Q: What does MACE-MPA-0 (machine-learned potential) give for GaBiS3 in No. 11?
A: The Hill shear modulus is 10.51 GPa, the isotropic Young's modulus in the Voigt–Reuss–Hill (VRH) scheme is 27.25 GPa, the Hill-averaged Poisson ratio is 0.296, the polycrystalline P-wave velocity is 2.820 km s⁻¹, the transverse sound velocity v_t of the polycrystalline aggregate is 1.517 km s⁻¹ and the θ_D from the mean sound velocity is 167.5 K.

Q: What does PBEsol+D3 give for MgCaSe2 in No. 123 ((100)-plane biaxial strain: -1.5%)?
A: The strain energy is 4.114 meV per atom and the half-trace of the in-plane stress tensor (compression negative) is -1.973 GPa.

Task: estimate the DD-RSH-CAM+SOC result for Ba3P2O2Se6 in No. 164 ((0001)-plane biaxial strain: -0.75%).
Answer: calculated band gap 2.55 eV

Task: estimate the DFT-LDA result for Mg6SSe2Te3 in Pm.
Answer: volume 28.5 Å³/atom

Task: estimate the DFT (r2SCAN) result for MoYRa2O6 in No. 225 ((001)-plane biaxial strain: -0.75%).
Answer: calculated band gap 0.00 eV

Q: What does DFT (r2SCAN) give for ordered Mg0.8Hg0.2O in No. 87?
A: The formation energy per atom is -2.36 eV atom⁻¹.

Q: What does DFT (PBEsol) give for stannite Cu2ZnSiTe4 in I-42m (+1.5% uniaxial strain along [110])?
A: The strain energy is 1.262 meV per atom and the uniaxial stress σ (positive in tension) is 1.034 GPa.

Task: estimate the DFT (r2SCAN) result for AlGaLa in No. 38.
Answer: electron-phonon coupling strength λ 0.524 and mean free path l_e of conduction electrons at room temperature 4.682 nm